DFT results

## (0001)-oriented rh-diindium trioxide surface, 7.4 Å film
r2SCAN results
EA: 4.64 eV
measured: In2O3 (Ia-3): electron affinity 4.3 eV